We ran HSE06 hybrid DFT on substitutional Ag on the Zn site adjacent to substitutional In on the Zn site in zincite (OZn) (global-minimum configuration found for each charge state) (remark: not checked against measurements) and found that its minimum principal component of the elastic dipole tensor for q = 0 (positive = expansive) is 12.3 eV, its intermediate eigenvalue of the elastic dipole tensor in charge state 0 (positive for lattice expansion) is 14.0 eV and its largest principal value of the elastic dipole tensor in charge state 0 (positive for lattice expansion) is 14.1 eV.
When the aqueous cleavage of the Si-O bond of Si(NH2)(OH)2-OSiH3 (a cluster model of silicon oxynitride) by H3PO4 with H3O⁺ (3 further explicit waters, etchant at 1 mol/L, its parts already together, associative path) is calculated with ωB97M-V/SMD//B3LYP-D4 (remark: this method missed its lab check), the ΔGRC relative to isolated reactants (T = 25 °C) is -7.3 kJ/mol, the relative Gibbs energy of TS1 (Si-O formation, 25 °C, separated reactants taken as zero) is 18.5 kJ/mol, the ΔG of the first intermediate (adduct) vs. separated reactants at 25 °C is -1.1 kJ/mol, the ΔG‡(TS2) with respect to the separated reactants for Si–O bond formation at 25 °C is 36.3 kJ/mol, the Gibbs energy ΔG of the 2nd intermediate (addition complex) relative to the infinitely separated reactants at 25 °C is 0.4 kJ/mol and the free energy of the third activated complex (H transfer) relative to the sum of the individual reactant free energies at 25 °C is 0.7 kJ/mol.
We ran HSE06 + one-dimensional multiphonon theory on a vacant Si site in zircon-type O4SiZr (overall spin moment 2 μB when the defect charge is 0, 1 μB when it is -1) (remark: the same atoms are lower as another defect; other routes probably dominate; such values missed their lab check badly, and real capture can be far faster) and found that its direct nonradiative multiphonon hole capture cross section at room temperature, initial charge state -1 is 4.7e-16 cm², its direct nonradiative multiphonon hole capture cross section at T = 150 K, initial charge state -1 is 5.1e-16 cm², its direct nonradiative multiphonon hole capture cross section at T = 450 K, initial charge state -1 is 6.5e-16 cm², its direct multiphonon rate coefficient for hole capture at room temperature into the defect with initial charge q = -1 is 2.8e-09 cm³/s and its Ea(σp) near 300 K, q = -1 before capture is 0.01 eV.
When gaseous Si(CH2tBu)(OMe)3 (name: trimethoxy(neopentyl)silane) is calculated with G0W0@ωB97X-D3(BJ)//ωB97X-D3(BJ) (remark: not checked against measurements), the EB of occupied level 17 (numbered from the HOMO, degenerate levels grouped) is 22.1 eV, the EB of occupied level 18 (numbered from the HOMO, degenerate levels grouped) is 22.2 eV, the EB of occupied level 19 (numbered from the HOMO, degenerate levels grouped) is 22.7 eV, the EB of occupied level 20 (numbered from the HOMO, degenerate levels grouped) is 25.6 eV, the EB of occupied level 21 (numbered from the HOMO, degenerate levels grouped) is 30.8 eV and the EB of occupied level 22 (numbered from the HOMO, degenerate levels grouped) is 31.6 eV.
When substitutional Cd in W (Im-3m) is calculated with PBEsol on r²SCAN geometries (remark: not checked against measurements), the dissolution energy of Cd, referenced to bulk Cd is 2.24 eV.
We ran r²SCAN molecular dynamics on one impact of a neutral 25 eV Ar atom on hydroxylated α-cristobalite SiO2(101) with 4.9 nm⁻² single (≡Si–OH) silanols (incident along the normal, aimed at a point 0.1 Å from the highest Si atom, on a line that passes 0.87 Å from O at the top and 1.68 Å from H 0.1 Å above the top, slab at 0 K, depths below the host's highest atom, negative above it) (remark: the total energy wasn't well conserved; one trajectory, not a mean) and found that its rise in potential energy 1.2 fs into the simulation is 0.00 eV, its rise in potential energy 7.1 fs into the simulation is 0.16 eV, its rise in potential energy 13 fs into the simulation is 1.57 eV, its rise in potential energy 20.4 fs into the simulation is 6.62 eV, its rise in potential energy 28.4 fs into the simulation is 4.40 eV and its rise in potential energy 39.4 fs into the simulation is 10.54 eV.
When the aqueous cleavage of the B-O bond of B(OH)F-OSi(OH)3 (a cluster model of borosilicate glass) by HO2⁻ (keeping its O-O bond) (3 further explicit waters, etchant at 1 mol/L, associative path) is calculated with PBE0-D3(BJ)/SMD//B3LYP-D4 (remark: this method missed its lab check), the ΔG‡ at 25 °C (maximum rise in G from the reactants or any prior minimum) is 82.5 kJ/mol and the log10 of the Eyring rate constant per bond (s⁻¹) at 25 °C and 1 M etchant is -1.7.
When Zn on Ge's site in rutile GeO2 (P42/mnm) (net spin 2 μB at charge 0 and 1 μB at charge -1, in a metastable form at charge 0) is calculated with DD-r²SCAN (remark: a lower electronic state was found; from an extrapolated curve; such values missed their lab check), the Franck–Condon energy EFC in final charge state 0, from the ground-state geometry of initial charge state -1 is 1.86 eV and the electron–phonon coupling strength (Huang–Rhys factor) in charge state 0, from the geometry of charge state -1 is 48.